At the DFT (LDA) level, monoclinic Mn2OSe [C2] (in the unit cell of Cu2OSe) shows a mean nearest-neighbour distance of 2.008 angstrom and a ⟨d_NN⟩ (Mn site, 2-fold coordination) of 1.878 angstrom.